Computed values

- InGa₃As₂Sb₂ [Cm]: GGA-PBEsol bulk modulus B 55 GPa